Calculated properties

Formula & System & Functional & Remark & Result \\
\hline
amorphous InGaZnO4 of low density (5.53 g/cm³) & O atom (bonded to 2 Ga and 1 Zn; 3.66 Å from the defect) at an O vacancy holding one H (charge -1; as H on metal; the missing O was bonded to 1 Ga and 3 Zn; nearest metals Zn at 2.0 Å, Ga at 2.2 Å, Zn at 2.5 Å, Zn at 2.5 Å and Zn at 2.7 Å) & HSE06 on r2SCAN geometries & such values missed their lab check; a learned potential made the glass; it may ionize in a larger cell; metals trap two of the electrons, and in HSE06 such forms are almost never as stable as charge +1 & ¹⁷O C_Q 5.28 MHz \\
amorphous In-Ga-Zn-O (In:Ga:Zn = 1:1:2) & O atom (bonded to 1 Ga and 3 Zn; 3.21 Å from the defect) at interstitial H (charge -1; as H on metal; nearest metals Zn at 1.5 Å, In at 2.0 Å, In at 3.3 Å, Zn at 3.6 Å and In at 3.7 Å) & r2SCAN & such values missed their lab check; a learned potential made the glass; usually not the lowest form at this charge; includes a lasting rearrangement of the glass; the sign means little, as η is near 1 & ¹⁷O C_Q -1.99 MHz; asymmetry parameter η of the electric field gradient tensor 1 \\
amorphous In-Ga-Zn-O (In:Ga:Zn = 4:2:3) & O atom (bonded to 2 In and 2 Zn at 1.95 to 2.51 Å), no defects, quench #1 & LAK on r2SCAN geometries & such values missed their lab check; a learned potential made the glass & ¹⁷O C_Q -2.98 MHz \\
amorphous In-Ga-Zn-O (In:Ga:Zn = 10:1:1) & O atom (bonded to 2 In and 2 Zn; 3.14 Å from the defect) at an O vacancy holding two H (charge 0; as two H on metals; the missing O was bonded to 2 In, 1 Ga and 1 Zn; nearest metals Ga at 2.2 Å, Zn at 2.2 Å, In at 2.2 Å, In at 2.3 Å and In at 3.6 Å) & LAK on r2SCAN geometries & such values missed their lab check; a learned potential made the glass & ¹⁷O C_Q 2.80 MHz \\
amorphous In-Ga-Zn-O (In:Ga:Zn = 5:1:3) & O atom (bonded to 3 In and 1 Zn; 3.74 Å from the defect) at interstitial H (charge -1; as H on metal; nearest metals Zn at 1.7 Å, In at 2.0 Å, In at 3.0 Å, Zn at 3.1 Å and In at 3.5 Å) & LAK on r2SCAN geometries & such values missed their lab check; a learned potential made the glass; usually not the lowest form at this charge & ¹⁷O C_Q 0.90 MHz \\
amorphous In-Ga-Zn oxide (In:Ga:Zn = 1:2:1) & O atom (bonded to 2 Ga and 1 Zn; 3.50 Å from the defect) at an O vacancy (charge +2; the missing O was bonded to 1 In and 2 Ga; nearest metals In at 1.8 Å, Ga at 2.1 Å, Ga at 2.9 Å, Zn at 3.2 Å and Ga at 3.3 Å) & r2SCAN & such values missed their lab check; a learned potential made the glass & ¹⁷O C_Q -2.60 MHz; asymmetry parameter η of the electric field gradient tensor 0.68 \\
amorphous In-Ga-Zn-O (In:Ga:Zn = 3:1:1) & O atom (bonded to 3 In; to 3 In and 1 Ga without the defect; 3.03 Å from the defect) at an O vacancy (charge +2; the missing O was bonded to 3 In; nearest metals In at 2.6 Å, In at 2.6 Å, In at 2.7 Å, In at 3.1 Å and In at 3.5 Å) & HSE06 on r2SCAN geometries & such values missed their lab check; a learned potential made the glass & ¹⁷O C_Q 4.41 MHz \\
amorphous Ga$_2$O$_3$ (a-Ga$_2$O$_3$) & O atom (bonded to 3 Ga; 2.76 Å from the defect) at interstitial H (charge -1; as a hydroxyl; nearest metals Ga at 2.4 Å, Ga at 2.6 Å, Ga at 2.7 Å, Ga at 2.8 Å and Ga at 2.9 Å) & LAK on r2SCAN geometries & such values missed their lab check; a learned potential made the glass; metals trap two of the electrons, and in HSE06 such forms are almost never as stable as charge +1; includes a lasting rearrangement of the glass & ¹⁷O C_Q 4.73 MHz \\